C<sub>3</sub>HClTe<sub>3</sub> [P2<sub>1</sub>/c] by r²SCAN+D3(BJ) -> formation energy per atom 0.48 eV/atom
Ag<sub>5</sub>Cl<sub>4</sub>H [I4/mmm] by GGA-PBEsol -> mean atomic volume 18.6 A^3/atom